First-principles data

Calculations on AgBiS [P1] (4 GPa) with GGA-PBEsol yield a first-shell Ag bond distance (max.) of 2.641 Å and a volumetric change of -7.623 %.